Crystal, Space group, Functional, Imaginary part of the interband dielectric function at 3 eV, Imaginary part of the interband dielectric function at 5 eV
tetragonal Sc2ZrAl5, I4/mmm, r²SCAN, 14, 10